When Ir on a lattice site (Ir_Si) in diamond cubic elemental silicon (Fd-3m) (charge 0, spin 1/2, about C3v symmetry, nucleus: Si with 1 Ir at 2.34 Å and 3 Si at 2.35 Å, 2.34 Å from the atom with the most spin) is calculated with DD-PBE0 on HSE06 geometries (remark: the isotropic part lacks core polarization), the A_iso(²⁹Si) is -46.9 MHz and the axial component b of the ²⁹Si hyperfine tensor (A∥ = a + 2b) is -20.4 MHz.